Calculated properties

1. Ag2Cu3 (P4/mmm), (100) surface, 9.8 Å film: WC (remark: doubtful: it includes the strain energy of another functional's geometry) surface energy σ 1.57 J/m2
2. (11-20) Br6Hg2KNa surface (R-3, #148), 7.1 Å film: r2SCAN+SOC (remark: doubtful: it includes the strain energy of another functional's geometry) surface energy σ 0.07 J/m2
3. (010) AgBiSe3Sr surface (P2_1/m, #11), 8.4 Å film: rev-vdW-DF2 (remark: doubtful: it includes the strain energy of another functional's geometry) surface energy σ 0.60 J/m2
4. (11-20) CaZn surface (R-3m, #166), 8.7 Å film: r2SCAN surface energy σ 0.81 J/m2